We ran DFT-PBEsol on the (11-20) surface plane of LaYBi2 (space group R-3m) (4.5 Å thick) and found that its surface energy is 0.87 J/m2.
We ran PET-OMat-S (machine-learned potential) on the (100) surface plane of BaMg2AuZn (space group I4mm) (9.0 Å thick) and found that its surface energy is 0.58 J/m2.
When the (100) surface plane of Hg3STe2 (space group I-4m2) (4.5 Å thick) is calculated with DFT-r2SCAN, the surface energy is 0.13 J/m2.
When the (11-20) surface plane of KRhSe2 (space group R-3m) (5.8 Å thick) is calculated with DFT-HSE06 (remark: doubtful: it includes the strain energy of another functional's geometry), the surface energy is 0.73 J/m2.
We ran r²SCAN+rVV10 on the (010) surface plane of RuNi5 (space group Pmmn) (3.7 Å thick) (remark: doubtful: it includes the strain energy of another functional's geometry) and found that its surface energy is 2.67 J/m2.
We ran DFT-HSE06 on the (100) surface plane of Cd4HgTe5 (space group I-4m2) (9.2 Å thick) and found that its surface energy is 0.21 J/m2.
When the (010) surface plane of MgCdO2 (space group Pmmn) (6.7 Å thick) is calculated with r²SCAN+D3(BJ), the surface energy is 1.03 J/m2.
When the (10-10) surface of La3Sb2S (space group P-3m1) (15.3 Å film) is calculated with DFT-PBEsol, the surface energy is 1.31 J/m2.
When the (11-20) surface plane of InAl3As2Sb2 (space group P3m1) (4.2 Å thick) is calculated with HSE03 (remark: doubtful: it includes the strain energy of another functional's geometry), the surface energy is 0.41 J/m2.
We ran MACE-MPA-0 (machine-learned potential) on the (010) surface plane of Na2Cu2CrTe4 (space group C2/m) (4.0 Å thick) and found that its surface energy is 0.23 J/m2.
When the (11-20) surface plane of Sc2InSe (space group R-3m) (5.4 Å thick) is calculated with mBEEF (remark: doubtful: it includes the strain energy of another functional's geometry), the surface energy is 0.98 J/m2.
When the (001) surface plane of CsLiI2 (space group P4/nmm) (10.5 Å thick) is calculated with MACE-MPA-0 (machine-learned potential), the surface energy is 0.09 J/m2.